1. cubic GaTl2LiF6 [Fm-3m]: r2SCAN E_form -2.61 eV/atom
2. triclinic O2Pd2H3F12 [P-1]: r2SCAN+rVV10 E_form -1.30 eV/atom